Calculations on FeCo$_{15}$Ni$_{4}$ [No. 123] (at 7.5 GPa) with r²SCAN yield a calculated band gap of 0.00 eV. Calculations on PdCuSn$_{6}$ [No. 148] with r²SCAN yield a mean density of states in a window of roughly ±0.2 eV centred on E$_{F}$ of 0.389 states/eV per atom. With EAM (force field), we obtain for Co4Ni3Ag [P-4m2] (remark: without LO-TO splitting) an ω$_{max}$(Γ) of 292 1/cm. Calculations on BaCu$_{2}$TiS$_{4}$ [No. 23] (at 3 GPa) with sX-LDA yield a calculated lowest direct bandgap of 1.609 eV.